CaZr2N3 (Immm, orthorhombic) | DFT-PBEsol | electron-phonon resistivity at room temperature along the direction of highest conductivity: 21.91 uOhm cm | electrical resistivity anisotropy ratio (max/min): 1.11 | phonon-limited electrical resistivity at 77 K from the Ziman formula: 1.49 uOhm cm | phonon-limited TCR at room temperature: 0.46 % per K | electron mean free time in the Drude model at room temperature: 8.5 fs | ħω_p (PBEsol): 5.04 eV
Pb3(BO3)2 (R-3c, rhombohedral) | DFT (r2SCAN) | mean atomic volume: 14.3 Å³ per atom